DFT results

Y5NiRh4 (space group P4/mmm); DFT (r2SCAN); formation energy: -0.8 eV per atom
Sr$_2$Pd$_3$Al$_9$ (space group C2/c, No. 15); DFT (r2SCAN); formation energy: -0.6 eV per atom
Mg$_3$AuSn (space group Pmma, No. 51); DFT (r2SCAN); formation energy: -0.3 eV per atom
YNbB$_3$ (space group P2$_1$/m, No. 11); DFT (r2SCAN); formation energy: -0.7 eV per atom